Computed values

Crystal  Case  Functional  Remark  Result
a free-standing (-111) film of 2 cation layers cut from monoclinic (P21/c) HfO2  bare  one-shot HSE06 on r2SCAN+rVV10 orbitals and geometries  not checked against measurements  surface energy σ (mean of both faces) 1.10 J m⁻²; energy with respect to the bulk monoclinic (P21/c) phase 746.4 meV per cation
vacuum-separated Hf₀.₅Zr₀.₅O₂ (101) slab containing 5 cation planes and constructed from the tetragonal structure (space group P42/nmc)  indexed on a 3.6 × 3.6 × 5.2 Å cell, Hf and Zr in alternate planes, with 4 H2O taken up on each face per 45 Å² cell  PBEsol on r2SCAN+rVV10 geometries  the same calculation in r2SCAN+rVV10 missed its lab check; it may have no barrier to the lower form; only metastable  surface energy σ (mean of both faces, relative to the crystal and free H2O at 0 K) -0.34 J m⁻²; average adsorption energy E_ads per H₂O molecule, referenced to the clean slab (negative if favourable) -1.095 eV
vacuum-separated ZrO₂ (112) slab containing 8 cation planes and constructed from the tetragonal structure (space group P42/nmc)  indexed on a 3.6 × 3.6 × 5.2 Å cell, with 3 HF taken up on each face per 37 Å² cell  r2SCAN+rVV10  not checked against measurements; it may have no barrier to the lower form; only metastable  surface energy σ (mean of both faces, relative to the crystal and free HF at 0 K) -0.95 J m⁻²; E_form from bulk monoclinic P21/c and free molecular HF at 0 K -213.8 meV per cation; average adsorption energy E_ads per HF molecule, referenced to the clean slab (negative if favourable) -2.226 eV; energy relative to the most stable structure found for this film 32 meV per cation